{"compound": "GdCu2Al3", "space_group": "P6/mmm, No. 191", "method": "r2SCAN+SOC", "net spin moment [Bohr magnetons per atom]": 1.18}
{"compound": "OsHBr2Cl4", "space_group": "C2/m, No. 12", "method": "TASK", "net spin moment [Bohr magnetons per atom]": 0.38}
{"compound": "CdSr2MnO5", "space_group": "Immm, No. 71", "method": "PBEsol+SOC", "remark": "not the ground state", "net spin moment [Bohr magnetons per atom]": 0.33}
{"compound": "Pb4MnSe4Te", "space_group": "I-4, No. 82", "method": "r2SCAN meta-GGA", "net spin moment [Bohr magnetons per atom]": 0.50}
{"compound": "H4Pb2CuO4Br2", "space_group": "P4mm, No. 99", "method": "HSE06 hybrid DFT", "net spin moment [Bohr magnetons per atom]": 0.08}
{"compound": "MnFe4Pt15", "space_group": "P4/mmm, No. 123", "method": "SOGGA", "net spin moment [Bohr magnetons per atom]": 1.09}
{"compound": "KRuO3", "space_group": "P2_1/c, No. 14", "method": "r2SCAN+D3(BJ)-ATM", "net spin moment [Bohr magnetons per atom]": 0.20}
{"compound": "TaIrCo4", "space_group": "F-43m, No. 216", "system": "+0.75% biaxial strain in the (001) plane", "method": "r2SCAN meta-GGA", "net spin moment [Bohr magnetons per atom]": 1.25}